First-principles data

PBEsol run on Hf₆InAl (#123), point defect V_Hf⁰ (next to 8 Hf and 4 In), 32-atom supercell finished: electronic DOS in a window of about ±0.4 eV centered on the Fermi energy = 0.858 states/eV per atom
HSE06 run on La6RuIr2Rh (R3) finished: electronic DOS in a window of about ±0.4 eV centered on the Fermi energy = 0.456 states/eV per atom
HSE06+D3(BJ) run on Ca₂FeO₃Br (#129), 2D slab, 1-layer (remark: not the ground state) finished: magnetization M = 0.71 μB/atom
r²SCAN0+SOC run on HfNiSi (R-3m), Zr substituting for Hf (10-fold site), 8.33% Zr (remark: doubtful: the cells may differ in a second way, such as a distortion that only some of them made, so their differences needn't come from the stated change) finished: calculated largest E_g near the Fermi energy = 1.051 eV, calculated HOMO-LUMO energy gap ΔE_HL = 1.051 eV
TASK run on SrIr₂Si₂ (100) surface (#139), 4.1 Å thick finished: calculated E_gap = 0.00 eV
LDA run on Al₂S₃, point defect Sn_Al (6-fold site) in a sheet, on 1 of 8 sublattice sites (remark: doubtful) finished: work function φ = 5.21 eV
PBEsol run on Ag₃Sn (100) surface (#139), 8.4 Å thick finished: work function φ = 4.43 eV
HSE06 run on MgV₂ZrO₆ (#146), point defect Ti_V (site 1 of 2), on 1 of 8 sublattice sites (remark: doubtful) finished: calculated largest E_g near the Fermi energy = 1.490 eV
r²SCAN run on RbLiSnBr₃Cl₃ (#1) (remark: doubtful) finished: direction-averaged hole mass m_h (harmonic mean) = 3.200 m_e
r²SCAN run on CrB-type ScSi (#63), point defect Pb_Sc, on 1 of 14 sublattice sites finished: electronic DOS in a window of about ±0.4 eV centered on the Fermi energy = 0.492 states/eV per atom
r²SCAN run on Ti₅Fe₄Rh (#123) (remark: doubtful) finished: incompressibility = 62 GPa
MACE-MPA-0 (machine-learned potential) run on LaPd₄Sn₂ (001) surface (#136), 10.6 Å thick finished: surface energy = 1.09 J/m2
PBEsol run on Hf2Zr2TiN5 (I4mm) (remark: without LO-TO splitting) finished: highest-frequency Γ mode without LO–TO splitting = 632 cm^-1
PET-OMat-S (machine-learned potential) run on SmRh (110) surface (#221), 4.8 Å thick finished: surface energy = 0.92 J/m2
LDA run on CuB₂C₈N₈, 2D slab finished: largest single-site spin moment (m_max) = 0.648 Bohr magnetons
PBEsol run on EuIr₂Si₂ (100) surface (#139), 6.1 Å thick finished: surface energy = 2.07 J/m2
r²SCAN+rVV10 run on Ni3AgSn2Bi (Cm), (010) surface, 8.3 Å film finished: electronic DOS in a window of about ±0.2 eV centered on the Fermi energy = 0.606 states/eV per atom
PBEsol run on FePtPdNi5 (P4/mmm), Co substituting for Fe, 1 in 4 finished: cell length a = 3.673 Å, c-axis length = 6.937 Å, average distance from the dopant site to its 12 nearest neighbors = 2.485 Å, ΔV_atom/V_atom = -0.189 %
r²SCAN50 run on CsSnBiBr₆ (#163) finished: calculated E_gap = 5.52 eV
PBEsol run on MgAg₂SnSe₄ (#121) finished: E_form = -0.44 eV per atom
r²SCAN run on LaMn₂BSi₂ (#123), point defect V_La⁰, 24-atom supercell, elemental reference states (remark: doubtful: the result may owe much to the strain of another method's geometry) finished: energy of formation = 4.15 eV
r²SCAN run on ilmenite NiTiO₃ (#148), point defect Re_Ti, on 1 of 8 sublattice sites (remark: not the ground state) finished: largest single-site spin moment (m_max) = 1.628 Bohr magnetons
PBEsol+DMFT run on Ni₆SiS₂ (100) surface (#107), 3.5 Å thick finished: largest screened d-shell local moment in the paramagnetic phase = 0.479 Bohr magnetons, maximum instantaneous local moment of a d shell = 1.029 Bohr magnetons, effective mass enhancement = 1.823
HISS+SOC run on LaYCu₂O₄ (11-20) surface (#164), 9.2 Å thick (remark: doubtful: it includes the strain energy of another functional's geometry) finished: surface energy = 0.87 J/m2
HSE06 run on Mg₅S₃Te₂ (#71) finished: calculated E_gap = 0.97 eV
PBEsol run on LuHOSe (#11) finished: mean atomic volume = 15.5 Å³ per atom
r²SCAN+SOC run on Mg₂Ir₅AlB₂ (#127) finished: electronic DOS in a window of about ±0.4 eV centered on the Fermi energy = 0.286 states/eV per atom
r²SCAN run on Ni5Ge (Cmmm), (010) surface, 20.7 Å film (remark: doubtful: it includes the strain energy of another functional's geometry) finished: surface energy = 2.59 J/m2
r²SCAN run on MgScNi₄ (#216) finished: electronic DOS in a window of about ±0.4 eV centered on the Fermi energy = 0.783 states/eV per atom
r²SCAN run on Lu2TiSiO7 (Cm), N substituting for O (site 3 of 5), 1 in 21 finished: net μ_spin per cell = 1 Bohr magnetons, largest single-site spin moment (m_max) = 0.561 Bohr magnetons
AM05 run on Sc₅As₄Se (#12), point defect Sb_As (site 2 of 2), on 1 of 12 sublattice sites finished: electronic DOS in a window of about ±0.4 eV centered on the Fermi energy = 0.244 states/eV per atom
r²SCAN run on chalcopyrite CuInS2 (I-42d), Hf substituting for In, 1 in 8 finished: cell length a = 5.521 Å, c-axis length = 11.20 Å, average distance from the dopant site to its 4 nearest neighbors = 2.426 Å, ΔV_atom/V_atom = 0.566 %